Computed values

compound & space group & case & theory & remark & result \\
\hline
W5Si3 & I4/mcm & W on Si's site paired with one Si vacancy & RPBE & not checked against measurements & binding energy E$_{b}$ for Si vacancy and W on Si's site (energy cost of separating the pair) 0.00 eV \\
gas-phase ion-pair formation e⁻ + AlH(OSiMe3) → AlH⁺ + OSiMe3⁻ + e⁻ & - & - & PBE0-D3(BJ)//ωB97X-D3(BJ) & not checked against measurements & 0 K thermochemical limit for the reaction 9.64 eV \\
a (100) superlattice of rutile TiO2 and HfO2 & - & 1 and 1 cation planes in turn, stress-free, space group Cmm2, the ideal rutile cell's axes & LDA & not checked against measurements & lattice parameter along the a axis 4.668 Å; length of lattice vector b 4.668 Å; lattice parameter c 3.095 Å; volume per f.u. 33.71 Å³; maximum lattice angle deviation from 90° 1.0 ° \\
an isolated pair of neutral H and Ge atoms & - & lowest electronic state found, classical scattering by the repulsive part of the potential, by centre-of-mass energy & scalar-relativistic LDA & not checked against measurements & momentum-transfer cross section at 100 eV 0.842 Å²; momentum-transfer cross section at 300 eV 0.369 Å²; momentum-transfer cross section at 1000 eV 0.132 Å²; momentum-transfer cross section at 3000 eV 0.0414 Å² \\
Mg substituting for Hf at the 180° domain wall on (010) in ferroelectric orthorhombic (Pca2_1) Hf$_{0.5}$Zr$_{0.5}$O$_{2}$ & - & tetragonal distortion pattern retained, polar layers in registry, cations ordered in alternating (001) planes, q = -2, defect at fractional coordinates (0, 0, 0) of the nonpolar parent, 53 Å² of wall per defect, wall migration without O atoms leaving their cation tetrahedra & r2SCAN on r2SCAN+rVV10 geometries & not checked against measurements & domain-wall propagation barrier in the absence of the defect, at equal wall area 0.158 eV \\
Ta(C$_{2}$H$_{5}$)Br$_{4}$(a) + H(a) → TaBr$_{4}$(a) + C$_{2}$H$_{6}$(a) on Al$_{3}$Ta(110) (Al-terminated) & - & - & harmonic transition-state theory on RPBE//rev-vdW-DF2 & a lower minimum lies just before the saddle & common logarithm of the rate constant of the forward reaction in s⁻¹ per site, at 200 °C and unit coverages 8.7; common logarithm of the rate constant of the forward reaction in s⁻¹ per site, at 300 °C and unit coverages 9.5; common logarithm of the rate constant of the forward reaction in s⁻¹ per site, at 400 °C and unit coverages 10.0 \\
4H-SiC(0001) with single-bilayer steps and hydrogen passivation everywhere but the reaction site & - & reaction PH3(g) → PH2* + H* (dissociative adsorption; PH2 goes to the Si atom and H to the C atom) at an atom of a step's edge and the lower terrace's nearest (bare C and bare Si), 2.62 nm² surface cell & r2SCAN+rVV10 & - & ZPE(TS) − ZPE(adsorbed state) -0.04 eV; ZPE correction to the apparent activation barrier, measured from the separated reactants 0.09 eV; zero-point vibrational contribution to ΔE$_{ads}$ in the pre-reaction state 0.13 eV; ZPE contribution to the overall reaction energy, from the separated reactants to the product 0.17 eV \\
CuCl$_{2}$ (001) surface & - & reaction Cu* + Cl* + C2H6(g) → Cu(C2H5)* + HCl(g) at a top Cu atom (originally bonded to 4 Cl), 1.67 nm² surface cell & r2SCAN+rVV10 & not checked against measurements; a lower magnetic state may exist; a state may be metastable; an electron also moves, which the equation doesn't show; its electronic state is in doubt & ligand-uptake reaction energy 1.46 eV \\
the aqueous cleavage of the Si-C bond of Si(OH)2F-CH3 (a cluster model of a low-k organosilicate) by acid hydrolysis with H3O⁺ & - & 3 further explicit waters, etchant at 1 mol/L, associative path & r2SCAN-D4/SMD//B3LYP-D4 & this method missed its lab check; probably too high, as the hydronium must stay beside the bond & free energy of the pre-reaction complex with respect to the isolated reactants at 25 °C 25.7 kJ mol⁻¹; G$_{rel}$ of the 1st TS (forming Si–O bond, 25 °C, zero at separated reactants) 65.2 kJ mol⁻¹; ΔG(INT) vs. separated reactants (adduct, 25 °C) 63.8 kJ mol⁻¹; Gibbs free energy change from the separate reactants to transition state 2 (Si–C bond rupture with 2 H transfers) at 25 °C 175.6 kJ mol⁻¹; relative free energy of the product complex (PC) at 25 °C, with the sum of the isolated reactants set to zero -53.3 kJ mol⁻¹ \\
Pt & Fm-3m & free-standing 1.8 nm thick (110) film, 13 atomic layers, 300 K, current along [001] & PBEsol & not checked against measurements & ballistic conductance per unit width at E − E$_{F}$ = -0.2 eV 37.9 G₀/nm; ballistic conductance per unit width at E − E$_{F}$ = -0.1 eV 41.9 G₀/nm; ballistic conductance per unit width at E − E$_{F}$ = +0.1 eV 33.5 G₀/nm; ballistic conductance per unit width at E − E$_{F}$ = +0.2 eV 27.6 G₀/nm \\
gas-phase reaction Mn(hfac)2 → Mn(hfac) + hfac & - & hfac: hexafluoroacetylacetonato & PBE0-D3(BJ) & - & Mn-O internuclear distance to the outgoing ligand in the undissociated reactant 2.030 Å; Wiberg-Mayer bond order to the leaving group (total) 0.54; sum of Bader atomic charges over the leaving ligand in the reactant -0.79 e; vertical electronic dissociation energy (unrelaxed fragments) 503 kJ mol⁻¹ \\
In$_{2}$O$_{3}$ with an amorphous structure & - & In atom (bonded to 5 O; to 6 O without the defect; 2.69 Å from the defect) at an O vacancy (charge +2; the missing O was bonded to 3 In; nearest metals In at 2.5 Å, In at 2.7 Å, In at 2.8 Å, In at 2.9 Å and In at 3.6 Å) & HSE06 on r2SCAN geometries & such values missed their lab check, which had only other elements; a learned potential made the glass & ¹¹⁵In quadrupolar coupling constant C_Q 329 MHz \\
8-formula-unit perovskite SrTiO$_{3}$ cell containing 1 Y and 1 Nb in place of Ti atoms & - & lowest-energy config. found, stress = 0, SG P1, pseudocubic a ≤ b ≤ c, single domain, 0 K, const. strain & PBEsol & the same calculation in r2SCAN+rVV10 missed its lab check; the cell is polar, so this may be a frozen ferroelectric's response; omits the quantum motion that keeps real SrTiO3 non-polar & lowest principal value of the static dielectric constant κ 41.3; middle principal value of the diagonalised static permittivity tensor 56.6; static relative permittivity ε$_{r}$ (maximum principal value) 61.7 \\
monoclinic HfO$_{2}$ & P2$_{1}$/c & Mg-for-Hf substitution (Mg$_\text{Hf}$), charge -1, spin 1/2, about C1 symmetry, nucleus: O with 2 Hf at 1.98 to 2.06 Å and 1 Mg at 2.02 Å, 2.78 Å from the atom with the most spin & DD-PBE0 on HSE06 geometries & this charge is never the stable one & a$_{iso}$(¹⁷O) -5.09 MHz; ¹⁷O axial hyperfine parameter b with A∥ = a + 2b -4.24 MHz; ¹⁷O quadrupolar coupling constant C$_{Q}$ 0.82 MHz; local spin population from Voronoi analysis 0.023 electrons \\
an isolated pair of neutral Cr and Os atoms & - & lowest electronic state found, relative to the separate atoms & scalar-relativistic PBE0 & not checked against measurements; lacks spin-orbit coupling, which matters here & pair potential V(r) at r = 1 Å 128.9 eV; pair potential V(r) at r = 1.1 Å 75.44 eV; pair potential V(r) at r = 1.2 Å 43.16 eV; pair potential V(r) at r = 1.3 Å 23.81 eV; pair potential V(r) at r = 1.4 Å 12.48 eV; pair potential V(r) at r = 1.5 Å 5.819 eV \\
OH-terminated amorphous SiO$_{2}$ (4.1 OH nm⁻²) & - & O atom (bonded to C and Hf; one of 3 alike) of intact adsorbed Hf(OMe)4, coverage 0.69 × 10¹⁴ cm⁻² & r2SCAN ΔSCF on r2SCAN+rVV10 geometries & not checked against measurements; one small patch, and a learned potential made the glass; the surface is metastable, as it has a lower form & E$_{B}$(O 1s) − E$_{B}$(O 1s of O bonded to C and Hf in Hf(OMe)4 gas) -0.10 eV; initial-state part of the O 1s shift (relative to O bonded to C and Hf in gaseous Hf(OMe)4) 0.86 eV; final-state (screening) part of the O 1s shift (relative to O bonded to C and Hf in gaseous Hf(OMe)4) -0.96 eV \\
gaseous Al(tBu)3 & - & name: tris(tert-butyl)aluminium & ωB97M-V//ωB97X-D3(BJ) & not checked against measurements & adiabatic EA 0.24 eV; vertical detachment energy of the anion 0.86 eV \\
H-terminated Ru(0001) with one H atom in every fcc hollow & - & reaction MoCl5 → MoCl4* + Cl*, supercell area 1.01 nm², p$_{gas}$ = 10 Pa & transition-state theory on r2SCAN+rVV10 & this method missed its lab check on sticking probabilities; another reaction may be faster; crowded by its periodic images; the adsorbed molecule is an ion; the product can fall back, so it assumes a further step that takes 1 s & common logarithm of the net per-site reaction rate in s⁻¹ at 150 °C, competition from other reactions ignored -0.3; common logarithm of the net per-site reaction rate in s⁻¹ at 250 °C, competition from other reactions ignored -2.7; common logarithm of the net per-site reaction rate in s⁻¹ at 350 °C, competition from other reactions ignored -4.3; common logarithm of the net per-site reaction rate in s⁻¹ at 450 °C, competition from other reactions ignored -5.5 \\
N4 Si3 & P6$_{3}$/m & isostructural with β-Si$_{3}$N$_{4}$, under isotropic in-plane tensile strain parallel to (11-20), unconstrained in the perpendicular direction & r2SCAN & past the first instability in r2SCAN & energy relative to the unstrained crystal at 18% in-plane biaxial strain 766.8 meV per atom; energy relative to the unstrained crystal at 20% in-plane biaxial strain 905.9 meV per atom; energy relative to the unstrained crystal at 20.5% in-plane biaxial strain 941.1 meV per atom \\
gas-phase oxidative addition Cu(hfac) + SiH4 → CuH(SiH3)(hfac) & - & hfac: hexafluoroacetylacetonate & ωB97X-D3(BJ) & a species has a lower, rearranged form; a species is a high-lying triplet, not what would really form & Si···H separation in the product after cleavage of this bond 2.58 Å; MBO(Si···H) for the cleaved bond in the product 0.05; r(Cu–Si) for the bond formed in the product 2.49 Å; MBO of the newly formed Cu–Si bond in the product 0.46; r(Cu–H) for the bond formed in the product 1.54 Å; MBO of the newly formed Cu–H bond in the product 0.81 \\
slab model of the tetragonal HfO$_{2}$ (101) surface (P42/nmc, free-standing, 6 cation layers) & - & indexed on a 3.6 × 3.6 × 5.2 Å cell, bare, doped with 1 Al for Hf and 1 F for O per 45 Å² cell, dopants in the outermost cation layer & r2SCAN+rVV10 & this method missed its lab check; the doped film is only metastable; the doped film is only metastable with the dopants in the middle & Al segregation energy with respect to the middle of the slab (negative values favor segregation) -1.035 eV per Al \\
H-Si(111) surface with each top Si atom singly terminated & - & etch step (*Si)SiH2Cl + HCl(g) → *SiH + SiH2Cl2(g) (HCl breaking the last Si-Si back bond), 1.15 nm² surface cell & r2SCAN+rVV10 & its k-points omit Γ, so the gap may be too wide & energy of the highest occupied state of the initial slab, referenced to vacuum -5.23 eV; vacuum-referenced lowest unoccupied eigenvalue of the slab prior to the step -3.80 eV; top of the slab's occupied states relative to vacuum at the end of the step, with any evolved gas removed -5.05 eV \\
fragmentation of surface-bound Mo(HF)NF$_{3}$ into surface-bound MoNF$_{3}$ and HF on the (001) face of beta-Mo$_{2}$N terminated by molybdenum and nitrogen & - & - & rev-vdW-DF2 & - & d$_{TS}$(Mo-F), breaking bond 3.58 Å; imaginary frequency of the transition state (magnitude, rigid slab) 31 cm^-1; Bader charge on the adsorbate in the transition state (net) -1.57 e; E$_{ZPE}$(TS) − E$_{ZPE}$(IS) 0.00 eV \\
acetic acid adsorbed on bare Mo(110) & - & coverage 0.89 per nm², intact & rev-vdW-DF2 & the same calculation in r2SCAN+rVV10 missed its lab check & E$_{slab}$+ads − E$_{slab}$ − E$_{ads}$,free -1.71 eV \\
Os & P6$_{3}$/mmc & (0001) I2 intrinsic stacking fault, ε$_{zz}$ = +3% (z ∥ plane normal), enthalpy at the corresponding fixed σ$_{zz}$ & r2SCAN & not checked against measurements & fault energy per unit area 604 mJ/m² \\
gaseous TiCl3(NHMe) & - & name: trichloro(methylamido)titanium & ωB97X-D3(BJ) & - & zero-point vibrational energy 1.590 eV \\
ZnO:Zr (P6₃mc) with [Zr] = 8.8×10²⁰ cm⁻³ (2.08% of Zn sites) & - & regularly spaced neutral dopants, constrained to the pristine r2SCAN cell, no SO coupling & LAK on r2SCAN geometries & not checked against measurements & Fermi level referenced to the CBM in the charged, jellium-compensated undoped cell with as many conduction electrons 1.442 eV \\
an interstitial O2 molecule in amorphous InGaZnO4 (cooled at 270 K/ps) & - & at a site beside a void where it rests at charge 0 as a triplet O2 molecule, with O bonded to no metal, and O bonded to no metal & HSE06 (relaxed in HSE06) & a learned potential made the glass; not checked against measurements, and a related check on crystals missed; one site in one model; includes a lasting rearrangement of the glass & correlation energy U -0.19 eV \\
hydroxylated (-111) surface of monoclinic ZrO$_{2}$, with 4.5 bridging OH groups per nm² & - & trimethoxy(propyl)silane adsorbed, 1.33 nm² supercell & r2SCAN+rVV10 & includes a rearrangement of the surface & change in the cell's dipole moment on adsorption (positive if its positive end points outward) 0.11 e Å; ZPVE contribution to the adsorption energy 0.11 eV; harmonic entropy change of adsorption, ΔS$_{ads}$(250 °C, 1 bar) -298 J/(mol K) \\
gaseous CHFCl & - & name: chlorofluoromethyl radical & ωB97X-D3(BJ) & - & net Hirshfeld spin population at the F site 0.12; net Hirshfeld spin population at the Cl site 0.16 \\
isolated neutral Ru–Os atom pair & - & lowest state found, E(AB) − E(A) − E(B) & scalar-relativistic MP2 & not checked against measurements; less sure, as one determinant describes the pair poorly & pair potential V(r) at r = 0.4 Å 7588.4 eV \\
atomic O adsorbed on bare Rh(111) & - & coverage 1.01 per nm² & rev-vdW-DF2 & the same calculation in r2SCAN+rVV10 missed its lab check & E$_{slab}$+ads − E$_{slab}$ − E$_{ads}$,free -5.26 eV; binding energy relative to ½ O$_{2}$ (negative = more stable than ½ O$_{2}$) -2.17 eV \\